[G0W0 with the Bethe-Salpeter equation (from r2SCAN)] titanium dioxide-II: energy of the lowest direct exciton by G0W0 and the Bethe-Salpeter equation = 3.84 eV, calculated binding energy of the exciton that the optical gap counts = 0.46 eV